* RuO2 [P42/mnm]: LAK spin moment per Ru atom 0.96 μ_B